We ran LDA on polar o-HfO2 (Pca2_1) with a cation sublattice that is 6.25% Mo and 3.12% vacant, the vacancies compensating the Mo (zero stress, single Hf29Mo2O64 SQS cell, homogeneous polarization switching with polar and spacer layers interchanged) (remark: the same calculation in r2SCAN+rVV10 missed its lab check; another path to the same state is lower; real films switch at far lower fields) and found that its homogeneous-switching coercive field from the path's steepest slope, forward is 18.2 MV/cm and its intrinsic coercive field for backward switching, from the steepest slope of the energy path is 17.8 MV/cm.
When the reaction ScCp2Cl* + H* → ScCp2* + HCl* on Al/Sc-terminated Al3Sc(111) is calculated with RPBE//rev-vdW-DF2 (remark: probably too high; no saddle, and the path may rise further), the energy barrier of the proposed pathway from the isolated adsorbed reactants is 2.15 eV.
When gas-phase SiH2Cl2 activation by Ni(CO)3 through oxidative addition to yield Ni(SiH2Cl)Cl(CO)3 is calculated with PW6B95-D3(BJ)//ωB97X-D3(BJ) (remark: the same calculation in ωB97M-V missed its lab check on transition metals' reaction enthalpies; a species has a lower, rearranged form; the path may end in a higher isomer of the product), the enthalpy of reaction at 298 K is 66.9 kJ/mol.
We ran r2SCAN+rVV10 on wurtzite Al0.83Sc0.17N with Y on 12.5% of the cation sites (stress-free, one quasi-random Al34Sc8Y6N48 cell) and found that its vL along c at constant D is 8.68 km s⁻¹.
When the antiphase domain boundary on (110) in gallium phosphide (GaP) (No. 216) (after in-plane rigid-body translation from the ideal structure, free electron concentration 2×10²⁰ cm⁻³) is calculated with HSE06 on r2SCAN geometries (remark: not checked against measurements; the cell has little or no gap), the planar fault energy is 582 mJ/m².
When PbSr2Ge2 (No. 65) (r2SCAN-relaxed structure, a < c < b) is calculated with r2SCAN+SOC, the ballistic-limit conductance per cross-sectional area, current crossing the (001) plane is 0.262 ×10¹⁵ S/m², the ballistic-limit conductance per cross-sectional area, current crossing the (100) plane is 0.298 ×10¹⁵ S/m², the ballistic-limit conductance per cross-sectional area, current crossing the (010) plane is 0.204 ×10¹⁵ S/m², the ballistic-limit conductance per cross-sectional area, current crossing the (110) plane is 0.302 ×10¹⁵ S/m², the ballistic-limit conductance per cross-sectional area, current crossing the (101) plane is 0.313 ×10¹⁵ S/m² and the ballistic-limit conductance per cross-sectional area, current crossing the (011) plane is 0.268 ×10¹⁵ S/m².
We ran scalar-relativistic MP2 on an isolated neutral C–Os atom pair (most stable electronic state found, E = 0 for the dissociated atoms) (remark: not checked against measurements; lacks spin-orbit coupling, which matters here) and found that its pair interaction energy at an interatomic distance of 1.4 Å is -4.666 eV and its pair interaction energy at an interatomic distance of 1.5 Å is -6.550 eV.
When an S atom (bonded to 2 Ni and 2 Al of the surface) of adsorbed atomic S on bare NiAl(110) surface (coverage 1.08 × 10¹⁴ cm⁻²) is calculated with PBEsol ΔSCF on r2SCAN+rVV10 geometries (remark: not checked against measurements), the ΔBE(S 2p3/2) vs. S bonded to 2 H in gas-phase H2S, after adding the work function Φ of the adsorbate-free surface is -3.76 eV.
We ran r2SCAN+rVV10 on adsorbed NH3 on Ge(111):H with every surface Ge site bearing one H (molecular adsorption, coverage 0.80 nm⁻²) (remark: not checked against measurements) and found that its adsorption energy (negative if bound) is -0.16 eV.
When gaseous ReO3Et is calculated with PBE0-D3(BJ), the Re-O bond distance, center to ligand is 1.692 Å, the Re-C bond distance, center to ligand is 2.073 Å, the intrinsic atomic orbital partial charge on the central rhenium is 1.96 e and the q_Bader(Re), central atom is 2.68 e.
When a single Au adatom on Cu(100) is calculated with r2SCAN+rVV10 (remark: this method missed its lab check on barriers), the lowest hopping diffusion barrier is 0.602 eV and the surface exchange barrier is 0.951 eV.
We ran transition-state theory on r2SCAN+rVV10 on the etch step (*O)2SiF2 + H2(g) → (*O)SiHF2 + *OH (H2 breaking the Si-O back bond; once the site has reacted with 1 HF) on hydroxylated α-cristobalite SiO2(101) (4.9 OH/nm², single silanols) (cell area 1.63 nm²) (remark: this method missed its lab check on barriers) and found that its log₁₀ of the barrier-crossing rate (s⁻¹ per free site) from the gas phase at 25 °C and 1 Torr is -35.3, its log₁₀ of the barrier-crossing rate (s⁻¹ per free site) from the gas phase at 250 °C and 1 Torr is -18.8 and its log₁₀ of the barrier-crossing rate (s⁻¹ per free site) from the gas phase at 600 °C and 1 Torr is -10.1.
We ran ωB97M-V//ωB97X-D3(BJ) on the gas-phase dissociative electron attachment e⁻ + SnMe(NMe2)2 → SnMe(NMe2)⁻ + NMe2 (remark: not checked against measurements) and found that its thermochemical onset at 0 K is 0.57 eV.
When an O atom (bonded to 4 In; to 3 In without the defect; 3.24 Å from the defect) at interstitial H (charge -1; as H on metal; nearest metals Zn at 1.6 Å, In at 1.9 Å, Zn at 2.4 Å, Zn at 2.7 Å and In at 2.8 Å) in In-Zn-O in the amorphous phase (In:Zn at. ratio 1:1) is calculated with r2SCAN (remark: such values missed their lab check; a learned potential made the glass; usually not the lowest form at this charge), the C_Q(¹⁷O) is 3.65 MHz and the electric field gradient asymmetry parameter is 0.48.
We ran scalar-relativistic r2SCAN on an isolated neutral Kr–La atom pair (minimum-energy electronic state among those found) and found that its ε_HOMO(R = 1.4 Å) is -2.90 eV, its ε_HOMO(R = 1.5 Å) is -2.81 eV, its ε_HOMO(R = 1.6 Å) is -2.44 eV, its ε_HOMO(R = 1.8 Å) is -2.77 eV, its ε_HOMO(R = 2 Å) is -2.74 eV and its ε_HOMO(R = 2.2 Å) is -2.85 eV.
When an O atom (bonded to 1 In and 2 Zn; 3.54 Å from the defect) at an O vacancy holding two H (charge +2; as one H on metal and a hydroxyl; the missing O was bonded to 2 In and 2 Zn; nearest metals In at 2.2 Å, In at 2.6 Å, Zn at 2.7 Å, Zn at 3.0 Å and In at 3.8 Å) in amorphous oxide with a metal composition of In:Ga:Zn = 2:1:2 is calculated with HSE06 on r2SCAN geometries (remark: such values missed their lab check; a learned potential made the glass; the structure isn't a minimum in HSE06), the C_Q(¹⁷O) is 4.68 MHz.
When centrosymmetric orthorhombic (Pbcn) HfO2 with Ba dopants on 3.12% of the metal sites and dopant-compensating vacancies on 1.56% of the O sites (εxx = εyy = 0% referred to the polar phase's (001) plane, this phase's own lowest-energy orientation, one SQS realization, Hf31BaO63) is calculated with r2SCAN+rVV10, the effective CN of Ba is 6.1, the average first-shell bond length of Ba is 2.593 Å, the effective CN of Hf is 5.8, the average first-shell bond length of Hf is 2.087 Å, the effective CN of O is 2.9 and the average first-shell bond length of O is 2.089 Å.
When vacancy-compensated Eu-doped Pca2₁ Hf0.5Zr0.5O2, Eu on 18.8% of cation sites and vacancies on 4.69% of O sites (zero stress, one Hf13Zr13Eu6O61 special quasirandom structure (SQS)) is calculated with r2SCAN (remark: the polar phase is strongly distorted; a more distorted form of the stress-free polar phase is lower), the average clamped static dielectric constant is 25.7, the εa at fixed strain (static, long axis) is 21.8, the static relative permittivity εr along the b axis at constant strain is 25.2 and the ε33^S (static, polar axis c) is 30.2.
We ran rev-vdW-DF2 on an ordered monolayer of the phosphonic acid C11H25O3P (R-PO(OH)2 → RPO3H* + H*, R = undecyl, H* on a surface anion) on bare (0001) surface of α-Al2O3 (5.11 molecules/nm², 1 per cell) (remark: this kind of calculation missed its lab check; such tilts were far too large; protons moved, so the layer isn't quite the equation's product; includes a rearrangement of the surface) and found that its chain tilt with respect to the substrate normal is 32 degrees.
We ran HSE06 (relaxed in HSE06) on interstitial O in amorphous In-Zn oxide (In:Zn = 1:2) (at a site where it rests at charge 0 as a peroxide ion, with O bonded to In at 2.23 Å, In at 2.32 Å, and O bonded to In at 2.19 Å, In at 2.29 Å, In at 2.41 Å, Fermi level at the conduction band minimum, against ½O2) (remark: a learned potential made the glass; not checked against measurements, and a related check on crystals missed; one site in one model) and found that its E^f (q = 0) is 0.81 eV, its E^f (q = -1) is 0.40 eV and its E^f (q = -2) is -0.67 eV.
When an O atom (bonded to 4 In; to 3 In without the defect; 2.60 Å from the defect) at interstitial H (charge -1; as H on metal; nearest metals In at 1.8 Å, In at 1.9 Å, In at 2.6 Å, Zn at 3.2 Å and In at 3.6 Å) in InGaZnO4 (amorphous, quench rate = 270 K/ps) is calculated with HSE06 on r2SCAN geometries (remark: such values missed their lab check; a learned potential made the glass; usually not the lowest form at this charge), the C_Q(¹⁷O) is 1.68 MHz.
We ran LDA on polar orthorhombic (Pca21) ZrO2 with La on 6.25% of the cation sites and Ta on 6.25% of the cation sites ((001) film at +2% biaxial strain, one quasi-random Zr28La2Ta2O64 cell, single domain, axis 1 the long one and 3 along the polarization as counted from fluorite) (remark: not checked against measurements) and found that its e33 piezoelectric coefficient is -2.50 C/m2, its e31 piezoelectric coefficient is -2.55 C/m2, its e32 piezoelectric coefficient is -1.99 C/m2, its e15 piezoelectric coefficient is -0.46 C/m2 and its e24 piezoelectric coefficient is 0.64 C/m2.
We ran rev-vdW-DF2 on the reaction PtF6(g) + 5/2 SiH2Cl2(g) → PtSi(s) + 3/2 SiF4(g) + 5 HCl(g) (remark: this method missed its lab check, putting depositions too far uphill) and found that its reaction energy from total electronic energies is -13.83 eV, its Gibbs free energy of reaction at 200 °C and 1 bar partial pressure of each gas is -15.51 eV, its Gibbs free energy of reaction at 300 °C and 1 bar partial pressure of each gas is -15.85 eV and its Gibbs free energy of reaction at 400 °C and 1 bar partial pressure of each gas is -16.19 eV.
We ran r2SCAN+rVV10 on an inhibitor layer of ethanethiol (bound by EtSH → C2H5S* + ½ H2) on bare TiN(100) surface (surface cell area 1.78 nm²) (remark: this method missed its lab check on layers' densities and losses; its electronic state is in doubt) and found that its reaction energy per newly adsorbed molecule as the surface density rises from 5 to 5.6 molecules/nm² is -0.52 eV.